Computed values

Al1 As1 In2 Sb2 in P3m1, no. 156
functional: revPBE
density of states within about 0.4 eV of the Fermi level: 0.059 states/eV per atom

Mn2 Si2 Sm1 in I4/mmm, no. 139, at a (001) biaxial strain of -3%, indices referred to the ordered structure's axes
functional: GGA-PBEsol
remark: doubtful
density of states within about 0.4 eV of the Fermi level: 1.722 states/eV per atom
spin polarisation near the Fermi level: 67.59 %

BaSrNb2O6 in P4/mmm, neutral O vacancy (site 3 of 3), 30-atom cell
functional: GGA-PBE
density of states within about 0.4 eV of the Fermi level: 0.282 states/eV per atom

Ge3 La3 Sc1 in P6̄m2, no. 187
functional: GGA-PBE
density of states within about 0.4 eV of the Fermi level: 0.637 states/eV per atom